Computed values

1. famatinite (Cu3SbS4), (110) face, top layer half a layer of S, then 2 Cu: r2SCAN WF 5.76 eV
2. EuCsS2 (R-3m, no. 166), (10-14) face, top layer S, then CsEu: r2SCAN+rVV10 WF 4.33 eV
3. Ga2NiCa (Cmcm, no. 63), (010) face, top layer Ca, then 2 Ga: r2SCAN WF 2.40 eV
4. ZnAg4La5 (P4/mmm, no. 123), (100) face, top layer Ag2Zn (out of Ag4Zn), then 5 La: r2SCAN WF 3.70 eV